Calculated properties

rev-vdW-DF2 with HSE06 band edges gives a Sr-for-Ti substitution in tetragonal perovskite PbTiO3 (each chemical potential set to the energy per atom of the pure element) (remark: not converged with the cell's size; not checked against measurements) an E_form (E_F at midgap) of 3.21 eV and a preferred defect charge q with the electron chemical potential at mid-gap of -2 e.
r2SCAN+rVV10//rev-vdW-DF2 predicts that the reaction SiH3CH3* → CH3* + SiH3* on Si-terminated CoSi2(111) precovered with 2.7 Me-amd per nm² (1.49 nm² cell, Me-amd: N,N'-dimethylacetamidinate) (remark: the same calculation in rev-vdW-DF2 missed its lab check on clean surfaces' barriers; the layer rearranges into a lower form than its reference; the layer has a lower arrangement that the search missed; counts from the reactant's rearranged layer; the top may be too high, as its layer is in a higher form than the reactant's; the barrier may be too low, as DFT didn't follow the whole path) has a transition-state energy relative to the adsorbed reactant of 2.13 eV.